DFT results

compound, case, method, remark, Arrhenius activation energy of molecular desorption (250 °C) [eV], log10 of the rate constant of molecular desorption in s⁻¹ (150 °C), log10 of the rate constant of molecular desorption in s⁻¹ (250 °C), log10 of the rate constant of molecular desorption in s⁻¹ (350 °C), log10 of the rate constant of molecular desorption in s⁻¹ (450 °C)
(101) face of α-cristobalite (SiO2) bearing 4.9 NH2 groups per square nanometer, "butanethiol adsorbed, lateral cell area: 1.63 nm²", transition-state theory on ωB97M-V//r²SCAN+rVV10, "not checked against measurements; the slab has a lower form; the surface is metastable, as it has a lower form", 0.57, 10.2, 11.5, 12.4, 13.0